DFT results

At the DFT-r2SCAN level, a helium interstitial (He_i) in N1 Rh1 Ti3 (Cmcm) shows a difference in total cell magnetic moment (with minus without one interstitial He atom) of 0.00 μB.

According to DFT-r2SCAN, an Ag16 Lu1 Se32 Y15(1-11) slab (P1) has a surface formation energy of 0.57 J/m².

According to DFT-r2SCAN, a Ga2 Zr3(210) slab (P4/mbm) has a surface formation energy of 1.98 J/m².

At the r2SCAN+rVV10 level, a Cd1 Mg4 Te5(211) slab (I-4) shows a surface formation energy of 0.59 J/m².

According to r2SCAN+rVV10, Na1 O6 Si2 Tb1 (P-1) has a ΔE_f of -3.19 eV atom⁻¹.

According to DFT-r2SCAN, a gold interstitial (Au_i) in Al3 N4 Sc1 (Cm) has a volume change on inserting one Au atom of 24.3 Å³ and a difference in total cell magnetic moment (with minus without one interstitial Au atom) of 1 μB.

At the a calculation of effective masses (r2SCAN on HSE06's structure, without spin-orbit coupling) level, K2 O4 Si1 Zn1 (Pca2_1) shows an energy separation to the next band at the valence band maximum of 0.03 eV.

At the DFT-r2SCAN level, Hf1 O2 (Pca2_1) shows a r2SCAN electronic dielectric constant of 4.70. Experimentally, Hf1 O2 (phase not stated) has an electronic permittivity of 4 (refractive index squared).

At the DFT-r2SCAN level, wurtzite CdS (P6_3mc) shows a magnetic moment per atom of 0.00 μ_B/atom.

According to optB86b-vdW, In1 S3 Si1 (P-31m) has a magnetic moment per atom of 0.00 μ_B/atom.

At the DFT-r2SCAN level, Co3 O6 Rb1 (C2/m) shows a bulk elastic modulus of 75 GPa.

At the r2SCAN+U+rVV10 level, Cu1 Mg2 O8 V2 (P2_1/c) shows a theoretical density of 3.99 g/cm^3 and an energy relative to the most stable decomposition products of 0 meV per atom.

According to DFT-HSE06, Ba3CdTa2O9 (P-3m1) has a calculated smallest valence-to-conduction band separation at the same k-point of 5.32 eV, a calculated band gap in the presence of spin-orbit coupling of 5.02 eV, a theoretical density of 7.86 g/cm^3 and an energy relative to the most stable decomposition products of -43 meV per atom.

At the DFT-r2SCAN level, Cu16 Fe8 Ge1 Se32 Si7 (C2) shows a ΔE_f of -0.37 eV atom⁻¹.

At the DFT-r2SCAN level, B4 W1 Y1 (Immm) shows a volume of 10.0 Å^3/atom.

According to G0W0 with spin-orbit coupling, Sn2(BF4)F3 (Pnma) has a calculated bandgap of 7.32 eV.

At the r2SCAN+rVV10 level, a spinel La2CdSe4(311) slab shows a surface formation energy of 0.62 J/m².

According to DFT-HSE06, Al1 Ge7 O32 Zr8 (I-4) has a ΔE_f of -2.67 eV atom⁻¹.

According to DFT-r2SCAN, In5 Sb3 Sn1 Te1 (P1) has a magnetic moment per atom of 0.00 μ_B/atom.

According to r2SCAN+rVV10, N2 Sc2 Zr1 (Immm) has a bulk elastic modulus of 165 GPa.

At the r2SCAN, against HSE06's band edges level, a palladium dopant on a scandium site (Pd_Sc) in S3 Sc2 (Fddd) shows a donor level below the CBM of 1.10 eV, an E_A − E_V of 1.40 eV, a depth of the defect's deepest level from the nearer band edge of 0.89 eV, a defect-related photoluminescence (PL) peak energy of 0.63 eV and a classical capture barrier height in the configuration coordinate diagram of 0.21 eV.

According to DD-RSH-CAM with spin-orbit coupling, Mg1 Te3 Zn2 (Cc) has a calculated excess of the smallest direct bandgap over the fundamental bandgap at the DD-RSH-CAM level of 0.00 eV.

According to r2SCAN+D4, BiSiTe3 (P-31m) has a theoretical density of 6.04 g/cm^3 and an energy relative to the most stable decomposition products of -38 meV per atom.

At the DFT-r2SCAN level, Cd5 S1 Se4 (I-4) shows a theoretical density of 5.38 g/cm^3, an energy relative to the most stable decomposition products of 3 meV per atom and a cohesive energy E_c of 2.61 eV atom⁻¹.

According to DFT-r2SCAN, wurtzite-derived Mg2SbN3 (Cmc21) has a magnetic moment per atom of 0.00 μ_B/atom.

According to DFT-r2SCAN, Nb2VC2 (R-3m) has a magnetic moment per atom of 0.00 μ_B/atom.

At the DFT-r2SCAN level, the (211) surface of MgCu2 (Fd-3m) shows a surface formation energy of 1.44 J/m².

According to DFT-r2SCAN, a Bi2 O6 S1(101) slab (C2/c) has a surface formation energy of 0.47 J/m².

According to DFT-HSE06, Mg1 O4 Se1 (Cmcm) has a calculated smallest valence-to-conduction band separation at the same k-point of 5.04 eV.

According to DFT-HSE06, MgAl2Te4 (I-4) has a calculated bandgap of 2.94 eV.

According to DFT-r2SCAN, a B2 Mg1 O4(010) slab (Pbcn) has a surface formation energy of 0.69 J/m².

According to HSE06+D3, scheelite-type SrWO4 has a volume of 14.3 Å^3/atom.